First-principles data

PBE0 gives Hg replacing Al (Hg_Al) (site 4 of 6) in Al6P3AsSb2 [P3m1] (substitution level 1/18) a theoretical widest band gap in the vicinity of the Fermi level of 0.253 eV and a theoretical E_LUMO − E_HOMO of 0.000 eV.

r²SCAN predicts that a neutral Al vacancy (V_Al) in Al3AuY3Si2 [P31m] (54 atoms per supercell) has a mean outward relaxation of the nearest neighbours around the defect of -0.008 angstrom and a greatest distance moved by any host atom of 0.158 angstrom.

r²SCAN gives AlBiV2O8 [P-1] a mass per unit volume of 5.660 g/cm^3, an average nearest-neighbor distance of 1.798 angstrom, a unit cell dimension a of 4.762 angstrom, a cell length b of 5.943 angstrom, a c lattice constant of 9.930 angstrom and an average distance between Al and its 5 nearest neighbours of 1.866 angstrom.

r²SCAN predicts that the (11-20) surface of Sn2Pt4YCa [P-6m2] (4.5 Å thick film) has a surface energy σ of 1.13 J m⁻².

optB88-vdW gives Fe replacing Pd (Fe_Pd) (site 2 of 2) in AlPd2 [Pnma] (substitution level 1/16) (remark: doubtful: it includes the strain energy of another functional's geometry) a substitution energy E_sub of 1.53 eV.

PET-OMAD-S (machine-learned potential) gives Pt3Al3Nb2 [Pmmn] a V/N of 15.5 A^3/atom.

DD-PBE0+SOC predicts that a neutral Cd vacancy (V_Cd) (site 3 of 5) in ZnCd5STe5 [Pmm2] (24 atoms per supercell) has a theoretical widest band gap in the vicinity of the Fermi level of 1.254 eV and a theoretical E_LUMO − E_HOMO of 1.254 eV.

HSE gives the (110) surface of Ga3PAs2 [C2221] (10.6 Å thick film) an average nearest-neighbor distance of 2.430 angstrom, a film thickness (nucleus to nucleus) of 9.618 angstrom and a closest atom–atom distance of 2.337 angstrom.

HISS predicts that RbBi2Br7 [P-1] has a theoretical Eg^dir of 4.088 eV.

HSE predicts that the (110) surface of BaPdGa [P213] (9.6 Å film) has a vacuum work function of 2.24 eV.

GGA-PBEsol gives Bi8O8Te3S [P4/mmm] a heat of formation of -0.98 eV per atom.

TM predicts that a neutral Zn vacancy in Hf3Co2Zn3 [P31m] (24-atom cell) has an electronic density of states near the Fermi level (within about 0.4 eV) of 0.687 states/eV per atom.